O14 P5 Tb1 (space group P2_1/c, monoclinic) / DFT (r2SCAN) / volume per atom: 12 Å³/atom
Al6 Tc1 (space group Cmcm, orthorhombic) / DFT (r2SCAN) / interband part of Im ε(ω) at a photon energy of 0.5 eV: 35 / interband part of Im ε(ω) at a photon energy of 0.75 eV: 25 / interband part of Im ε(ω) at a photon energy of 1 eV: 21 / interband part of Im ε(ω) at a photon energy of 1.25 eV: 24 / interband part of Im ε(ω) at a photon energy of 1.5 eV: 25 / interband part of Im ε(ω) at a photon energy of 2 eV: 30
Te2 W1 (space group C2/m, monoclinic) / r²SCAN+rVV10 / interband part of Im ε(ω) at a photon energy of 0.5 eV: 13 / interband part of Im ε(ω) at a photon energy of 0.75 eV: 11 / interband part of Im ε(ω) at a photon energy of 1 eV: 10 / interband part of Im ε(ω) at a photon energy of 1.25 eV: 9.3 / interband part of Im ε(ω) at a photon energy of 1.5 eV: 9.3 / interband part of Im ε(ω) at a photon energy of 2 eV: 6.8
Cr3 S8 Sn1 (space group R-3m, rhombohedral), 119Sn Mössbauer spectroscopy / DFT (r2SCAN) / δIS (Sn, rel. to CaSnO3 or SnO2): 1.31 mm/s / tin quadrupole splitting Δ: 0.36 mm/s / main component Vzz of the EFG tensor at Sn: -4.30 ×10²¹ V/m² / electric field gradient asymmetry η at the tin nucleus: 0.00
Ag3BiTe3 (space group R-3) / r²SCAN+rVV10 / main component Vzz of the EFG tensor at Ag: -5.40 ×10²¹ V/m² / electric field gradient asymmetry η at the silver nucleus: 0.87 / main component Vzz of the EFG tensor at Bi: 4.24 ×10²¹ V/m² / electric field gradient asymmetry η at the bismuth nucleus: 0.00 / absolute value of the nuclear quadrupole coupling constant of bismuth: 43.3 MHz / highest Bi NQR frequency: 7.22 MHz
Pd1 Rh4 Ta5 (space group P4/mmm, tetragonal) / DFT (r2SCAN) / product of resistivity and electron mean free path along the least favourable axis: 10.6 ×10⁻¹⁶ Ω m²
K5 O10 V3 (space group P4_12_12, tetragonal) / DFT (r2SCAN) / shear elastic modulus: 16.5 GPa / Young's modulus: 42.3 GPa / ν: 0.29 / crystal density: 2.72 g/cm3 / bulk modulus (K): 32.8 GPa / A^U: 0.05
Lu1 P1 S4 (space group P-1, triclinic) / r²SCAN+rVV10 / energy above hull (E_hull): 0.0 meV/atom / E_coh: 4.57 eV per atom / crystal density: 4.03 g/cm3
Ba2 S5 Zn1 Zr1 (space group Cmc2_1, orthorhombic) / r²SCAN+rVV10 / main component Vzz of the EFG tensor at Zn: 8.24 ×10²¹ V/m² / electric field gradient asymmetry η at the zinc nucleus: 0.34 / absolute value of the nuclear quadrupole coupling constant of zinc: 24.3 MHz / highest Zn NQR frequency: 7.14 MHz / main component Vzz of the EFG tensor at Zr: -6.69 ×10²¹ V/m² / electric field gradient asymmetry η at the zirconium nucleus: 0.53
Zr2MnZn (space group P4/mmm) / DFT (r2SCAN) / reflectance at 450 nm: 48 % / reflectance at 550 nm: 48 % / reflectance at 633 nm: 54 % / reflectance at 650 nm: 55 %
BeSiO3 (space group Ibam) / r²SCAN shifted to the HSE06 gap / index of refraction for a-polarized light (589 nm): 1.58 / index of refraction for b-polarized light (589 nm): 1.57 / n (E ∥ c, λ = 589 nm): 1.57
Ba4 O1 P3 Rb1 (space group I4/mcm, tetragonal) / r²SCAN+rVV10 / pressure coefficient of the band gap dE_g/dP: -27.5 meV/GPa / calculated dE_g/d ln V: 0.95 eV / calculated V(∂Eg^dir/∂V): -0.10 eV / bulk modulus (K): 34.6 GPa
Ca2 Ni1 Rh1 Sn4 (space group Amm2, orthorhombic) / DFT (r2SCAN) / elastic tensor component C44: 34.2 GPa / elastic tensor component C55: 34.8 GPa / elastic tensor component C66: 63.4 GPa
Cl6 Mn1 Na3 (space group P2_1/c, monoclinic) / r²SCAN+U shifted to the HSE06 gap / index of refraction for b-polarized light (589 nm): 1.67 / RI at 589 nm (vibration direction 46° from a): 1.87 / n(589 nm) at 14° from c: 1.98
C9H15NO8 (space group P2_1, monoclinic) / r²SCAN+rVV10 / energy above hull (E_hull): 194 meV/atom / E_coh: 4.58 eV per atom / crystal density: 1.62 g/cm3
Al1 Y3 (space group Immm, orthorhombic) / DFT (r2SCAN) / real permittivity ε′ at 633 nm: 1.3 / imaginary part of the dielectric function at 633 nm: 18
Al2 Ba2 Cs1 F11 (space group I4/mmm, tetragonal) / DFT (r2SCAN) / absolute value of the nuclear quadrupole coupling constant of barium: 4.61 MHz / highest Ba NQR frequency: 2.30 MHz / main component Vzz of the EFG tensor at Al: 0.89 ×10²¹ V/m² / electric field gradient asymmetry η at the aluminum nucleus: 0.00 / absolute value of the nuclear quadrupole coupling constant of aluminum: 3.15 MHz / highest Al NQR frequency: 0.946 MHz
Al1 Mg1 Rb1 Sb2 (space group C2/m, monoclinic) / r²SCAN+rVV10 / energy above hull (E_hull): 32 meV/atom / E_coh: 2.90 eV per atom / crystal density: 3.92 g/cm3 / energy of formation including the spin-orbit interaction: -0.504 eV per atom
Ba3 Ga2 Sn7 (space group P2/m, monoclinic) / DFT (r2SCAN) / mean net atomic charge of Ba from Bader analysis: 1.21 e / mean net atomic charge of Ga from Bader analysis: -0.22 e / mean net atomic charge of Sn from Bader analysis: -0.46 e
C14H12Cl2O2 (space group P-1, triclinic) / r²SCAN+rVV10 / mean Bader basin volume V_Bader of C: 9.3 Å³ / mean Bader basin volume V_Bader of H: 6.2 Å³ / mean Bader basin volume V_Bader of O: 16.1 Å³ / mean Bader basin volume V_Bader of Cl: 28.4 Å³
LaMgNi8B2 (space group P6/mmm) / DFT (r2SCAN) / incompressibility: 162 GPa
F5 K1 Mg1 Tl2 (space group Immm, orthorhombic) / DFT (r2SCAN) / electron density-of-states effective mass: 1.5 mₑ / effective density of states in the conduction band at 300 K: 4.7e+19 cm⁻³ / energy of the next conduction band above the lowest one: 0.06 eV / effective hole mass: 4.1 mₑ / m*_DOS,h: 7.2 mₑ / effective density of states in the valence band at 300 K: 4.8e+20 cm⁻³
ScTi2Al (space group Cmcm) / DFT (r2SCAN) / main component Vzz of the EFG tensor at Sc: -2.05 ×10²¹ V/m² / electric field gradient asymmetry η at the scandium nucleus: 0.91 / absolute value of the nuclear quadrupole coupling constant of scandium: 10.9 MHz / highest Sc NQR frequency: 2.13 MHz / main component Vzz of the EFG tensor at Al: 3.44 ×10²¹ V/m² / electric field gradient asymmetry η at the aluminum nucleus: 0.07
Pd9 Y2 Zn1 (space group P4/mmm, tetragonal) / DFT (r2SCAN) / density of states at the Fermi level: 0.76 per eV per atom